Computed values

According to r2SCAN, InRuNi2B in P4/mmm has a Fermi-level density of states of 0.20 per eV per atom.